Calculated properties

With SCAN, we obtain for Mg3Zn4Cd2Se9 (space group #8) (remark: doubtful: it includes the strain energy of another functional's geometry) a ΔH_mix relative to MgCd2Se3 (P3m1) and MgZn2Se3 (P3m1) of -0.291 meV/atom.